Simulation summary

Q: What does r²SCAN give for hübnerite (manganese tungstate)?
A: The calculated lowest direct bandgap is 1.96 eV.